First-principles data

hydroxylated wurtzite ZnO(10-10), with 3.0 terminal OH, 3.0 bridging OH and 3.0 H2O per nm², reaction O-H* + WF6 → O-WF5* + HF (first ligand exchange), 1.34 nm² cell
functional: transition-state theory on ωB97M-V//r²SCAN+rVV10
remark: r2SCAN+rVV10 missed its lab check on barriers; other bonds change too
log k (base 10, s⁻¹) referenced to the adsorbed state, T = 100 °C: -3.9
log k (base 10, s⁻¹) referenced to the adsorbed state, T = 200 °C: -0.3
log k (base 10, s⁻¹) referenced to the adsorbed state, T = 300 °C: 2.0
log k (base 10, s⁻¹) referenced to the adsorbed state, T = 400 °C: 3.7

otherwise H-passivated Si(110) surface, reaction SiH3CH3(g) → SiH2CH3* + H* (dissociative adsorption) at two top atoms that face each other across a trough (bare Si and bare Si), periodic surface cell, 1.25 nm²
functional: transition-state theory on HSE06-D3(BJ)//r²SCAN+rVV10
remark: r2SCAN+rVV10 missed its lab check on barriers
log k (base 10, s⁻¹) referenced to the adsorbed state, T = 800 °C: 12.1
log k (base 10, s⁻¹) referenced to the adsorbed state, T = 1000 °C: 12.2

Ge(100)-(2×1):H, one H per surface dimer atom, reaction Ge-H* + SiH3(NiPr2) → Ge-NiPr2* + SiH4 (ligand's swap with surface hydrogen), periodic surface cell, 1.28 nm²
functional: transition-state theory on HSE06-D3(BJ)//r²SCAN+rVV10
remark: not checked against measurements
log k (base 10, s⁻¹) referenced to the adsorbed state, T = 100 °C: -10.6
log k (base 10, s⁻¹) referenced to the adsorbed state, T = 200 °C: -5.9
log k (base 10, s⁻¹) referenced to the adsorbed state, T = 300 °C: -2.7
log k (base 10, s⁻¹) referenced to the adsorbed state, T = 400 °C: -0.6

otherwise clean GaP(110) surface, reaction CH3* + H* → CH4(g) (recombinative desorption) at two bonded surface atoms (Ga-CH3 and P-H), slab area 1.25 nm² per cell
functional: transition-state theory on RPBE//r²SCAN+rVV10
remark: r2SCAN+rVV10 missed its lab check on barriers; a higher saddle may lie on the way
log₁₀(k/s⁻¹) for barrier crossing at 400 °C: 0.0
log₁₀(k/s⁻¹) for barrier crossing at 550 °C: 2.3
log₁₀(k/s⁻¹) for barrier crossing at 700 °C: 3.9